Calculated properties

Formula, Symmetry, Case, Functional, Result
cadmium silicon phosphide chalcopyrite, -, -, r²SCAN+rVV10, "κ_L along the highest-κ direction at room temperature (r2SCAN, BTE) 13.22 W/(m·K)"
Lu1 O1 P1 Zn1, "R-3m, rhombohedral", -, r²SCAN, "κ_L along the highest-κ direction at room temperature (r2SCAN, BTE) 7.37 W/(m·K)"
Ga4SnSb2Se, I-4, temperature: 300, r²SCAN+rVV10, "κ_L along the highest-κ direction at room temperature (r2SCAN, BTE) 9.37 W/(m·K); average lattice thermal conductivity κ_L at room temperature without isotope scattering (Boltzmann transport equation, r2SCAN) 9.19 W/(m·K); r2SCAN BTE 4ph share of heat-carrying phonon scattering at room temperature 11.2 %; Λ_50 at room temperature (phonon BTE, r2SCAN) 112.4 nm; κ_ph,a (300 K, r2SCAN BTE) 9.37 W/(m·K); κ_lat,b (300 K, BTE, r2SCAN) 9.37 W/(m·K)"
Cl2 Dy1 I1, "Cmcm, orthorhombic", temperature: 300, r²SCAN+rVV10, "κ_L along the highest-κ direction at room temperature (r2SCAN, BTE) 3.66 W/(m·K); average lattice thermal conductivity κ_L at room temperature without isotope scattering (Boltzmann transport equation, r2SCAN) 2.05 W/(m·K); r2SCAN BTE 4ph share of heat-carrying phonon scattering at room temperature 6.5 %; Λ_50 at room temperature (phonon BTE, r2SCAN) 17.9 nm; κ_ph,a (300 K, r2SCAN BTE) 3.66 W/(m·K); κ_lat,b (300 K, BTE, r2SCAN) 0.67 W/(m·K)"
NbCoSn, F-43m, -, r²SCAN, "κ_L along the highest-κ direction at room temperature (r2SCAN, BTE) 22.62 W/(m·K)"
zircon-type yttrium arsenate, -, -, r²SCAN, "κ_L along the highest-κ direction at room temperature (r2SCAN, BTE) 17.96 W/(m·K)"
ilmenite-type sodium niobate, "R-3, rhombohedral", -, r²SCAN, "κ_L along the highest-κ direction at room temperature (r2SCAN, BTE) 6.10 W/(m·K)"
BaGe2O5 (barium digermanate), "Cmce, orthorhombic", -, r²SCAN, "κ_L along the highest-κ direction at room temperature (r2SCAN, BTE) 6.71 W/(m·K)"
C1 Ga3 N3 Si1, "Pm, monoclinic", -, r²SCAN, "κ_L along the highest-κ direction at room temperature (r2SCAN, BTE) 152.75 W/(m·K)"
Ba2ZnO3, C2/c, -, r²SCAN, "κ_L along the highest-κ direction at room temperature (r2SCAN, BTE) 2.20 W/(m·K)"
Cd2 Mg1 Te4 Zn1, "I-4, tetragonal", -, r²SCAN+rVV10, "κ_L along the highest-κ direction at room temperature (r2SCAN, BTE) 4.73 W/(m·K)"
Ag1 O2 Sc1, "P63/mmc, hexagonal", -, r²SCAN, "κ_L along the highest-κ direction at room temperature (r2SCAN, BTE) 34.96 W/(m·K)"